We ran revPBE on TaNb₃O₈ (C2/m) (under uniaxial strain of +2% in the [100] direction, other dimensions fixed) and found that its D(E) averaged from about 0.4 eV below to about 0.4 eV above EF is 0.465 states/eV per atom.
We ran DFT (PBEsol) on Cs2Te (Pnma) and found that its V/N is 50.4 Å³/atom.
When TaNbP₂ (P6̄m2) is calculated with DFT (PBE), the c13 is 149.3 GPa, the c33 is 407.1 GPa, the c44 is 191.0 GPa, the ħω_p (directional average) is 2.083 eV, the free-carrier plasma energy in the ab plane is 1.840 eV and the unscreened plasma frequency along c is 2.499 eV.
When Ti2MoNbRu4 (Pmmm) is calculated with PET-MAD-S 1.6 (machine-learned potential), the V/N is 14.9 Å³/atom.